rubidium thallium sulfide (RbTlS) (P3m1), (11-20) face, 6.4 Å thin film | BLYP+D3 | electron affinity (EA): 1.72 eV